First-principles data

Mg3Pd2CuIn3 (P-62m) was studied in r²SCAN, where its volume per atom equals 18.3 Å3/atom.

FeTe (Cmme) was studied in r²SCAN+rVV10, where its shortest Fe–Te distance equals 2.61 Å.